Simulation summary

Formula & Space group & Case & Method & Result \\
\hline
rutile PtO2 & P42/mnm & - & PBE & density of states within about 0.2 eV of the Fermi level 0.468 states/eV per atom \\
CaP₂Zn₂ & P3̄m1, #164 & -2% uniaxial strain along [0001] & BLYP & electron effective mass 0.21 m_e \\
BN & F4̄3m, #216 & at 2 GPa & PBEsol & electron effective mass 0.38 m_e \\
B2 HfRu & Pm-3m & - & SevenNet-0 (machine-learned potential) & bulk modulus 202 GPa \\